First-principles data

[optB88-vdW] orthorhombic O8Ti3V (#71), neutral Ti monovacancy (site 2 of 2), pure-element reservoirs, 36-atom supercell (remark: doubtful: it includes the strain energy of another functional's geometry): defect formation energy = 9.16 eV
[SCAN+rVV10] V2Cr3 (I4/mmm), neutral Cr-on-V antisite, 25-atom cell, V-rich (remark: doubtful: it includes the strain energy of another functional's geometry): defect formation energy = 0.36 eV
[HSE] orthorhombic Al6As5Sb (#25), neutral Sb-on-As antisite defect (site 2 of 3), pure-element reservoirs, 72-atom supercell (remark: doubtful: it includes the strain energy of another functional's geometry): defect formation energy = 0.90 eV
[HSE] monoclinic ordered Hg0.2Zn0.8S0.2Te0.8 (#8), neutral Zn monovacancy (next to 1 S), pure-element reservoirs, 30-atom supercell (remark: doubtful: it includes the strain energy of another functional's geometry): defect formation energy = 3.45 eV